Calculated properties

alpha-cristobalite SiO2 (101) surface carrying 4.9 × 10¹⁴ single silanols/cm², band of the symmetric C-H stretch of CH3 bonded to Si (3 modes per cell) at the reacting site before the step O-SiMe3* + ZrCp(NMe2)3 → O-Zr(C5H5)(NMe2)2* + SiMe3(NMe2) (earlier: SiMe3(NMe2) binds at O-H and loses NMe2 as HNMe2), 1.6 nm² surface cell
functional: rev-vdW-DF2
mean length of the stretching bonds: 1.103 Å